formula  case  method  remark  result
reduced-density amorphous InGaZnO4 (ρ = 4.75 g cm⁻³)  H atom (neighbours Zn at 1.57 Å (which has 3 O); nearest O at 2.65 and 2.70 Å) with the most spin in its sphere at interstitial H (charge 0; as H on metal; nearest metals Zn at 1.6 Å, Ga at 3.5 Å, Ga at 4.1 Å, Ga at 4.2 Å and In at 4.4 Å)  HSE06 on r2SCAN geometries  a learned potential made the glass; this form is never the stable one in HSE06  net s spin on the atom (in its PAW sphere) 0.211 electrons
gas-phase reaction WOBr3 → WBr3 + O  -  rev-vdW-DF2//PBE0-D3(BJ)  not checked against measurements  reaction enthalpy at 298 K 741.3 kJ/mol
perovskite SrTiO3  (110) film clamped to the lattice of LaNiO3, space group Imm2, pseudocubic axes a ≤ b, single domain at 0 K and fixed strain  DFT (PBEsol)  the same calculation in r2SCAN+rVV10 missed its lab check; functionals disagree on whether it's polar; seems to include a switch that may be irreversible; the cell is polar, so this may be a frozen ferroelectric's response; r2SCAN+rVV10 missed a lab check of how strain shifts anatase's soft mode; omits the quantum motion that keeps real SrTiO3 non-polar  polarization induced by 1 MV/cm (normal to the film, in the softer sense) 36.30 μC/cm²; energy density stored at 1 MV/cm (normal to the film, in the softer sense) 4.75 J/cm³
MeNH2 adsorbed on bare Mo(110)  adsorbed as the whole molecule, 0.89 per square nanometre  vdW-DF2  -  shortest bond from adsorbate N to surface Mo 2.39 Å